Calculated properties

formula & system & functional & remark & result \\
\hline
gaseous MoMeF2 & name: difluoro(methyl)molybdenum & binary-encounter-Bethe (BEB) theory on G0W0 levels//ωB97X-D3(BJ) & not checked against measurements & total electron-impact ionization cross section at 10 eV 0.135 Å²; total electron-impact ionization cross section at 12 eV 0.550 Å²; total electron-impact ionization cross section at 15 eV 1.36 Å²; total electron-impact ionization cross section at 20 eV 3.58 Å²; total electron-impact ionization cross section at 30 eV 6.78 Å²; total electron-impact ionization cross section at 50 eV 9.61 Å² \\
gaseous B(iPr)3 & name: triisopropylborane & binary-encounter-Bethe (BEB) theory on G0W0 levels//ωB97X-D3(BJ) & not checked against measurements & total electron-impact ionization cross section at 10 eV 0.0317 Å²; total electron-impact ionization cross section at 12 eV 0.576 Å²; total electron-impact ionization cross section at 15 eV 3.53 Å²; total electron-impact ionization cross section at 20 eV 10.4 Å²; total electron-impact ionization cross section at 30 eV 20.2 Å²; total electron-impact ionization cross section at 50 eV 27.9 Å² \\
gaseous AlCl2(NiPr2) & name: dichloro(diisopropylamido)aluminium & binary-encounter-Bethe (BEB) theory on G0W0 levels//ωB97X-D3(BJ) & not checked against measurements & total electron-impact ionization cross section at 10 eV 0.177 Å²; total electron-impact ionization cross section at 12 eV 0.582 Å²; total electron-impact ionization cross section at 15 eV 3.54 Å²; total electron-impact ionization cross section at 20 eV 10.4 Å²; total electron-impact ionization cross section at 30 eV 20.1 Å²; total electron-impact ionization cross section at 50 eV 27.7 Å² \\
gaseous NiOI & name: iodooxonickel & binary-encounter-Bethe (BEB) theory on G0W0 levels//ωB97X-D3(BJ) & not checked against measurements & total electron-impact ionization cross section at 10 eV 0.0324 Å²; total electron-impact ionization cross section at 12 eV 0.834 Å²; total electron-impact ionization cross section at 15 eV 2.41 Å²; total electron-impact ionization cross section at 20 eV 4.68 Å²; total electron-impact ionization cross section at 30 eV 7.50 Å²; total electron-impact ionization cross section at 50 eV 9.58 Å² \\
gaseous MnI(CO)3 & name: tricarbonyliodomanganese & binary-encounter-Bethe (BEB) theory on Hartree-Fock orbitals with an ωB97M-V threshold & not checked against measurements; its ionization threshold is unsure; a ground state's spin is unsure & total electron-impact ionization cross section at 10 eV 0.228 Å²; total electron-impact ionization cross section at 12 eV 1.48 Å² \\
gaseous Ga(NH2)(NHtBu)2 & name: amidobis(tert-butylamido)gallium & binary-encounter-Bethe (BEB) theory on Hartree-Fock orbitals with an ωB97M-V threshold & not checked against measurements & total electron-impact ionization cross section at 10 eV 0.358 Å²; total electron-impact ionization cross section at 12 eV 1.05 Å²; total electron-impact ionization cross section at 15 eV 3.36 Å²; total electron-impact ionization cross section at 20 eV 9.82 Å²; total electron-impact ionization cross section at 30 eV 19.7 Å²; total electron-impact ionization cross section at 50 eV 28.3 Å² \\
gaseous PtMe2 & name: dimethylplatinum & binary-encounter-Bethe (BEB) theory on G0W0 levels//ωB97X-D3(BJ) & not checked against measurements & total electron-impact ionization cross section at 10 eV 0.627 Å²; total electron-impact ionization cross section at 12 eV 1.67 Å²; total electron-impact ionization cross section at 15 eV 3.61 Å²; total electron-impact ionization cross section at 20 eV 7.01 Å²; total electron-impact ionization cross section at 30 eV 11.3 Å²; total electron-impact ionization cross section at 50 eV 14.5 Å² \\
gaseous CuCl(OH2) & name: aquachlorocopper & binary-encounter-Bethe (BEB) theory on G0W0 levels//ωB97X-D3(BJ) & not checked against measurements & total electron-impact ionization cross section at 10 eV 0.156 Å²; total electron-impact ionization cross section at 12 eV 0.746 Å²; total electron-impact ionization cross section at 15 eV 1.78 Å²; total electron-impact ionization cross section at 20 eV 3.35 Å²; total electron-impact ionization cross section at 30 eV 5.84 Å²; total electron-impact ionization cross section at 50 eV 8.37 Å² \\